Simulation summary

a (001)-oriented ReO3-type ZrCaF6 surface (12.8 Å film) was studied in LDA, where its surface energy equals 0.43 J/m2.
Within rev-vdW-DF2, Pd3NiS8 (R-3m) is found to have a density of states within about 0.4 eV of the Fermi level of 0.244 states/eV per atom.
Within r2SCAN, the (11-20) surface plane of rhombohedral sodium cadmium arsenide (NaCd4As3) (R-3m) (4.4 Å film) is found to have a mean distance to the nearest neighbour of 2.680 Å, a distance between the film's outermost nuclei of 2.925 Å and a shortest distance between two atoms of 2.589 Å.
Within PET-OMAD-S (machine-learned potential), a neutral Au vacancy in NiAu3As8 (R-3) (24-atom cell, from the pure elements) is found to have a formation energy of 1.63 eV.